* reaction (MeCp)* + O* → cyclo[C(CH2)CHCHCHCH]* + OH* on Ru(0001): harmonic transition-state theory on rev-vdW-DF2 (remark: this method missed its lab check on barriers) log₁₀(k1/s⁻¹), forward step, per site with θ = 1 for each adsorbed reactant, T = 200 °C 0.6, log₁₀(k1/s⁻¹), forward step, per site with θ = 1 for each adsorbed reactant, T = 300 °C 2.7, log₁₀(k1/s⁻¹), forward step, per site with θ = 1 for each adsorbed reactant, T = 400 °C 4.2, lg(k_rev/s⁻¹) at 300 °C, site-normalised, unit coverages 4.1
* reaction MoO2(acac)2* → MoO2(CH3C(O)CC(CH3)O)(acac)* + H* on Mo(110) precovered with 9.1 H per nm², 1.75 nm² cell, acac: acetylacetonate: harmonic transition-state theory on optB88-vdW//rev-vdW-DF2 (remark: the same calculation in rev-vdW-DF2 missed its lab check on clean surfaces' barriers; may be too fast, as any rise to the separated fragments isn't counted) log10 kf(200 °C) in s⁻¹ 7.0, log10 kf(300 °C) in s⁻¹ 8.0, log10 kf(400 °C) in s⁻¹ 8.8, log10 of the reactive sticking coefficient at 300 °C, neglecting site blocking by the layer 0.0